GGA-PBEsol run on cubic perovskite MgKF₃, at a pressure of 9 GPa finished: effective mass of electrons = 0.51 m_e